First-principles data

With PBEsol ΔSCF on r2SCAN+rVV10 geometries, we obtain for a Cl atom (bonded to Cl, and to Hf of the surface) of intact adsorbed Cl2 on pristine (-111) facet of m-HfO2 (adsorption density 0.76 nm⁻²) (remark: not checked against measurements; at best metastable, as a reacted form is lower; less sure, as electrons probably drifted into a level that the hole pulls down) a Cl 2p3/2 core-level shift with respect to Cl bound to another Cl in gaseous Cl2 of -1.61 eV.